Computed values

When the (001) surface plane of NiPt (I4_1/amd, #141) (9.5 Å film) is calculated with HSE, the electronic DOS in a window of about ±0.2 eV centered on the Fermi energy is 0.342 states/eV per atom, the spin polarization around the Fermi energy is -45.97 % and the largest local spin magnetic moment μ_spin is 1.397 Bohr magnetons. When Ta2NbP (Cmcm) is calculated with HSE, the electronic DOS in a window of about ±0.2 eV centered on the Fermi energy is 0.345 states/eV per atom. When a (110) slab of Ti3Fe2Pd (about 8 Å thick (on the ordered crystal's own axes), with Co for the outermost Fe) is calculated with HSE, the electronic DOS in a window of about ±0.2 eV centered on the Fermi energy is 0.396 states/eV per atom. When Co5Pd2 (C2/m, #12) is calculated with HSE, the electronic DOS in a window of about ±0.2 eV centered on the Fermi energy is 0.321 states/eV per atom, the spin polarization around the Fermi energy is -32.37 % and the largest local spin magnetic moment μ_spin is 2.239 Bohr magnetons. We ran GGA-PBEsol on the (100) surface plane of Ta3Ni4 (I4/mmm, #139) (4.7 Å film) and found that its electronic DOS in a window of about ±0.2 eV centered on the Fermi energy is 1.263 states/eV per atom. We ran WC on the (100) surface of AuCu5 (Cmmm) (9.2 Å film) (remark: doubtful: the k-mesh, or the interpolation on it, may be too coarse) and found that its electronic DOS in a window of about ±0.2 eV centered on the Fermi energy is 0.419 states/eV per atom. We ran r²SCAN on the (110) surface of Fe5Co3PdNi (P4mm) (7.6 Å film) and found that its electronic DOS in a window of about ±0.2 eV centered on the Fermi energy is 0.570 states/eV per atom and its largest local spin magnetic moment μ_spin is 3.315 Bohr magnetons. When the (0001) surface plane of RhPt2Al4 (R-3m, #166) (13.7 Å film) is calculated with TM, the electronic DOS in a window of about ±0.2 eV centered on the Fermi energy is 0.130 states/eV per atom.